Computed values

Task: estimate the MACE-MPA-0 (machine-learned potential) result for VTi2Si2C5 (space group P3m1) (biaxially strained by +1.5% in the (11-20) plane).
Answer: energy relative to the unstrained cell 4.090 meV/atom and mean in-plane stress, positive in tension 3.673 GPa

Q: What does PBEsol give for Pb4CdS3Se2 (space group I4/mmm) (+2.4% [001] uniaxial strain)?
A: The energy relative to the unstrained cell is 4.796 meV/atom and the uniaxial stress, positive in tension is 2.334 GPa.

Q: What does PET-OMat-S (machine-learned potential) give for AuCu2GaS4 (space group I-42m) (-2% biaxial strain in the (001) plane)?
A: The energy relative to the unstrained cell is 2.421 meV/atom and the mean in-plane stress, positive in tension is -0.990 GPa.

Q: What does MS2 give for Ba2HfGeO6 (space group P4/mmm) (+2% [100] uniaxial strain)?
A: The energy relative to the unstrained cell is 3.940 meV/atom and the uniaxial stress, positive in tension is 4.966 GPa.

Q: What does EAM (force field) give for Co2Pt5Ni3 (space group C2/m) (biaxially strained by +1.6% in the (001) plane)?
A: The energy relative to the unstrained cell is 5.062 meV/atom and the mean in-plane stress, positive in tension is 3.916 GPa.

Q: What does PET-OMat-S+D3(BJ) (machine-learned potential) give for ordered Cd0.5Mg0.5Se (space group P3m1) (shear strain of +3.6% between the [11-20] and [1-100] directions)?
A: The energy relative to the unstrained cell is 1.489 meV/atom and the shear stress is 0.488 GPa.

Q: What does rev-vdW-DF2 give for MoSe2 (space group P2_1/m) (biaxially strained by -1.2% in the (001) plane)?
A: The energy relative to the unstrained cell is 3.604 meV/atom and the mean in-plane stress, positive in tension is -2.233 GPa.

Q: What does mBEEF give for In2Al2PAs3 (space group Cmm2) (biaxially strained by +3% in the (001) plane)?
A: The energy relative to the unstrained cell is 15.59 meV/atom and the mean in-plane stress, positive in tension is 3.075 GPa.

Q: What does Tersoff (force field) give for wurtzite ZnO (space group P63mc) (-1.2% biaxial strain in the (10-10) plane)?
A: The energy relative to the unstrained cell is 1.939 meV/atom and the mean in-plane stress, positive in tension is -2.122 GPa.

Task: estimate the r2SCAN result for ordered W0.75Mo0.25O3 (space group Pmmm) (biaxially strained by -1.6% in the (010) plane).
Answer: energy relative to the unstrained cell 10.82 meV/atom and mean in-plane stress, positive in tension -7.802 GPa

Task: estimate the r2SCAN result for La3AsS3 (space group P2_1/m) (+1.6% [001] uniaxial strain).
Answer: energy relative to the unstrained cell 1.694 meV/atom and uniaxial stress, positive in tension 1.155 GPa

Task: estimate the r2SCAN+D3(BJ) result for HgInTeI (space group P3m1) (biaxially strained by -1.6% in the (0001) plane).
Answer: energy relative to the unstrained cell 2.930 meV/atom and mean in-plane stress, positive in tension -0.814 GPa